DFT results

When K2ScIO6 (space group Fm-3m) is calculated with HSE, the computed bandgap energy is 3.74 eV.

When YMn2GeC (space group Cmcm) (double counting: fixed, bands: pbesol, kelvin: 600) is calculated with PBEsol+DMFT at 600 K with a fixed double counting, the minimum of the magnetic-ion character at the VBM and at the CBM (DMFT, 0 if gapless or if the gap is set by a wide band) is 0.00 %.